Calculated properties

Compound	Symmetry	Functional	Calculated electronic band gap [eV]
Ba2NiCu	R3m	DFT (PBEsol)	0.0